| formula | system | method | remark | result |
|---|---|---|---|---|
| pristine Rh(111) | Al atom (bonded to 3 N, and to 3 Rh of the surface) of intact adsorbed Al(NMe2)3, surface coverage 1.01 nm⁻² | RPBE ΔSCF on r2SCAN+rVV10 geometries | not checked against measurements | core-level Al 2p3/2 binding-energy shift (relative to Al bonded to 3 N in gaseous Al(NMe2)3, after adding the adsorbate-free surface's work function) -0.26 eV |
| clean RuAl(110) | surface Al atom (bonded to 6 Ru and 4 Al, and to Mg of the adsorbate; 0.1 Å below the adsorbate-free surface's top heavy atom; one of 2 alike) beside intact adsorbed MgCp2, surface coverage 1.00 nm⁻² | r2SCAN ΔSCF on r2SCAN+rVV10 geometries | its lab check passed, but had no case like this; partly dissociated, with a bond stretched by over 18%; at best metastable, as a reacted form is lower | Al 2p3/2 binding energy shift relative to the substrate peak 0.22 eV; initial-state contribution to the Al 2p3/2 core-level shift relative to the substrate peak 0.43 eV; final-state (screening) contribution to the Al 2p3/2 binding energy shift from the substrate line -0.21 eV |
| bare α-Al2O3(0001) | surface Al atom (bonded to 3 O, and to I of the adsorbate; 0.4 Å above the adsorbate-free surface's top heavy atom; one of 3 alike) beside intact adsorbed TiI4, coverage 0.73 per nm² | HSE06 ΔSCF on r2SCAN+rVV10 geometries | its lab check passed, but had no case like this; partly dissociated, with a bond stretched by over 18%; at best metastable, as a reacted form is lower | Al 2p3/2 binding energy shift relative to the substrate peak 0.14 eV |
| monoclinic HfO2(-111) fluorinated to 18.3 F atoms/nm² | Al atom (bonded to 3 Cl, and to F of the surface) of intact adsorbed AlCl3, surface coverage 0.76 nm⁻² | PBEsol ΔSCF on r2SCAN+rVV10 geometries | not checked against measurements; the surface is metastable, as it has a lower form; a bond of the surface opens | XPS chemical shift of Al 2p3/2 vs. Al bonded to 3 Cl in AlCl3(g) -0.60 eV |
| monoclinic ZrO2(-111) hydroxylated to 4.5 bridged OH groups/nm² | Al atom (bonded to 3 Cl, and to 2 O of the surface) of intact adsorbed AlCl3, surface coverage 0.75 nm⁻² | HSE06 ΔSCF on r2SCAN+rVV10 geometries | not checked against measurements; a bond of the surface opens | XPS chemical shift of Al 2p3/2 vs. Al bonded to 3 Cl in AlCl3(g) -3.37 eV |
| clean AlN(10-10) | surface Al atom (bonded to 3 N, and to C of the adsorbate; level with the adsorbate-free surface's top heavy atom) beside reacted AlEt3 (split into C4H10Al (on Al and N) and C2H5 (on Al)), surface coverage 1.08 nm⁻² | PBEsol ΔSCF on r2SCAN+rVV10 geometries | its lab check passed, but had no case like this; other products may be lower | Al 2p3/2 binding energy shift relative to the substrate peak 0.83 eV |
| bare β-Ga2O3(010) | Al atom (in C4H10AlO; bonded to C and O, and to 3 O of the surface) of reacted AlMe2(OiPr) (split into C4H10AlO (on Ga and O) and CH3 (on Ga)), coverage 0.73 per nm² | HSE06 ΔSCF on r2SCAN+rVV10 geometries | not checked against measurements; the surface is metastable, as it has a lower form; other products may be lower | ΔBE(Al 2p3/2) vs. Al bonded to O and 2 C in AlMe2(OiPr) gas -0.43 eV |
| Cl/Si(111) (1 ML, one Cl on each top Si) | Al atom (in C4H10AlO; bonded to O and C, and to Cl of the surface) of reacted AlMe2(OiPr) (split into C4H10AlClO (with Cl from the slab, with no bond to the surface) and CH3 (on Si)), surface coverage 0.87 nm⁻² | PBEsol ΔSCF on r2SCAN+rVV10 geometries | not checked against measurements; other products may be lower | ΔBE(Al 2p3/2) vs. Al bonded to O and 2 C in AlMe2(OiPr) gas 0.14 eV |